Compound	Symmetry	Case	Method	Remark	Result
Zr2TiSnS2Se6	#1	-	rVV10	-	mean separation ⟨d⟩ between titanium and its 6 closest neighbors 2.588 angstrom
Ta4NiPt	#97	-	HSE06	-	K0 245 GPa
LaAlWO6	P312	(11-20) surface, 10.1 Å film	HSE06	-	EA 3.7 eV
Zn3CdSSe2Te	#46	-	r²SCAN+rVV10	doubtful: it includes the strain energy of another functional's geometry	E_form -0.7 eV atom⁻¹